Simulation summary

* TaNbCN in I-4m2, No. 119: PET-OMAD-S (machine-learned potential) (remark: doubtful: the cell and its end members may not have kept one structure) formation energy referenced to the P4/mmm phases of Nb2CN and Ta2CN -7.905 meV per atom